Simulation summary

DFT (PBEsol) run on Hf2Nb (P-3m1) finished: enthalpy of formation = 0.15 eV per atom
DFT (PBE) run on Nb2O5 (Pmm2), +4.5% biaxial strain in the (001) plane, other dimensions held finished: hole effective mass mh* harmonically averaged over directions = 2.000 mₑ, strain-induced change in total energy = 57.38 meV per atom, average in-plane stress (σxx + σyy)/2 (tensile > 0) = 15.15 GPa
DFT (PBEsol) run on NiCr2S4 (Fd-3m) (remark: doubtful) finished: enthalpy of formation = -0.68 eV per atom
DFT (PBE) run on CaMgO2 (calcium magnesium oxide) (P4/mmm) finished: unit-cell parameter a = 3.254 Å, unit cell dimension c = 4.595 Å, density = 3.289 g/cm³, average distance from each atom to its closest neighbor = 2.298 Å